| formula | system | method | remark | transition level above valence band of orthorhombic HfO2 (+3/+2) [eV] |
|---|---|---|---|---|
| (V_O + Cl) near the interface of amorphous SiO<sub>2</sub> with overlying orthorhombic HfO<sub>2</sub>(100) | 0.3 Å from interface 1, on the orthorhombic HfO<sub>2</sub> side | HISS | one site in one model; a metastable level in HSE06; the passivant doesn't stay bonded at the defect; includes a wider rearrangement of the stack; its depth differs with its charge; the same calculation in HSE06 missed its lab check | 3.01 |